DFT results

Si2H6 on monoclinic HfO2(001) after fluorination to 7.6 bridging F per square nanometre, molecularly adsorbed at 0.95 per nm²; r2SCAN+rVV10 (remark: one of several forms of this termination; the surface is metastable, as it has a lower form); surface deformation energy: 0.05 eV; ΔE_def of the adsorbate: 0.07 eV; interaction energy of the strained adsorbate and surface in the distortion/interaction analysis: -0.72 eV; Ec^nl contribution to E_ads: -0.28 eV
ethylenediamine adsorbed on hydroxylated α-Al2O3(0001), with 15.3 bridging OH per nm², molecularly adsorbed at 0.73 per nm²; r2SCAN+rVV10; surface deformation energy: 0.09 eV; ΔE_def of the adsorbate: 0.02 eV; interaction energy of the strained adsorbate and surface in the distortion/interaction analysis: -1.00 eV; Ec^nl contribution to E_ads: -0.28 eV
HCHO on a clean germanium (100) surface, p(2×2) reconstruction with asymmetric (buckled) dimers, molecularly adsorbed at 0.78 per nm²; r2SCAN+rVV10; surface deformation energy: 0.52 eV; ΔE_def of the adsorbate: 2.13 eV; interaction energy of the strained adsorbate and surface in the distortion/interaction analysis: -4.05 eV; Ec^nl contribution to E_ads: -0.15 eV; ΔZPE of adsorption: 0.10 eV; largest harmonic wavenumber of the adsorbed species: 3063 cm⁻¹
Hf(NEt2)4 adsorbed on amorphous SiO2 with 4.1 OH per nm², molecularly adsorbed at 0.34 per nm²; r2SCAN+rVV10 (remark: one small patch, and a learned potential made the glass; the surface is metastable, as it has a lower form; at best metastable, as a reacted form is lower in r2SCAN+rVV10); surface deformation energy: 0.37 eV; ΔE_def of the adsorbate: 0.46 eV; interaction energy of the strained adsorbate and surface in the distortion/interaction analysis: -2.20 eV; Ec^nl contribution to E_ads: -0.80 eV
HBr on CH3-terminated Si(111), all top-layer Si dangling bonds capped by CH3, molecularly adsorbed at 0.87 per nm²; r2SCAN+rVV10; surface deformation energy: 0.00 eV; ΔE_def of the adsorbate: 0.00 eV; interaction energy of the strained adsorbate and surface in the distortion/interaction analysis: -0.15 eV; Ec^nl contribution to E_ads: -0.08 eV; ΔZPE of adsorption: 0.02 eV; largest harmonic wavenumber of the adsorbed species: 2559 cm⁻¹
AlMe3 adsorbed on Si0.5Ge0.5(100)-(2×1), with one H on each dimer atom, molecularly adsorbed at 0.82 per nm²; r2SCAN+rVV10 (remark: one random arrangement of the alloy; at best metastable, as a reacted form is lower in r2SCAN+rVV10); surface deformation energy: 0.04 eV; ΔE_def of the adsorbate: 0.06 eV; interaction energy of the strained adsorbate and surface in the distortion/interaction analysis: -0.65 eV; Ec^nl contribution to E_ads: -0.31 eV
NH on the bare copper (111) surface, molecularly adsorbed at 1.14 per nm²; r2SCAN+rVV10; surface deformation energy: 0.15 eV; ΔE_def of the adsorbate: 0.02 eV; interaction energy of the strained adsorbate and surface in the distortion/interaction analysis: -4.01 eV; Ec^nl contribution to E_ads: -0.13 eV; ΔZPE of adsorption: 0.18 eV; largest harmonic wavenumber of the adsorbed species: 3507 cm⁻¹
CHF3 adsorbed on bare CoSi2(111), ending in a Si-Co-Si trilayer, coverage 0.91 per nm², intact; r2SCAN+rVV10; surface deformation energy: 0.00 eV; ΔE_def of the adsorbate: 0.00 eV; interaction energy of the strained adsorbate and surface in the distortion/interaction analysis: -0.19 eV; Ec^nl contribution to E_ads: -0.13 eV; ΔZPE of adsorption: 0.01 eV; largest harmonic wavenumber of the adsorbed species: 3094 cm⁻¹
Zr(NMe2)4 adsorbed on hydroxylated monoclinic ZrO2(-111), with 4.5 bridging OH per nm², molecularly adsorbed at 0.75 per nm²; r2SCAN+rVV10 (remark: a bond of the surface opens); surface deformation energy: 1.27 eV; ΔE_def of the adsorbate: 2.58 eV; interaction energy of the strained adsorbate and surface in the distortion/interaction analysis: -6.90 eV; Ec^nl contribution to E_ads: -1.12 eV
benzaldehyde adsorbed on Ru(0001), with a quarter layer of O in hcp hollows (2×2), molecularly adsorbed at 0.99 per nm²; r2SCAN+rVV10 (remark: a bond of the surface opens); surface deformation energy: 1.79 eV; ΔE_def of the adsorbate: 3.89 eV; interaction energy of the strained adsorbate and surface in the distortion/interaction analysis: -7.55 eV; Ec^nl contribution to E_ads: -0.96 eV
Hf(NMe2)4 adsorbed on bare W(110), coverage 0.88 per nm², intact; r2SCAN+rVV10 (remark: at best metastable, as a reacted form is lower in r2SCAN+rVV10); surface deformation energy: 0.45 eV; ΔE_def of the adsorbate: 1.53 eV; interaction energy of the strained adsorbate and surface in the distortion/interaction analysis: -5.95 eV; Ec^nl contribution to E_ads: -1.44 eV
HNMe2 adsorbed on fluorinated anatase TiO2(101), with 5.2 terminal F and 5.2 bridging F per nm², coverage 0.86 per nm², intact; r2SCAN+rVV10; surface deformation energy: 1.14 eV; ΔE_def of the adsorbate: 0.08 eV; interaction energy of the strained adsorbate and surface in the distortion/interaction analysis: -2.12 eV; Ec^nl contribution to E_ads: -0.28 eV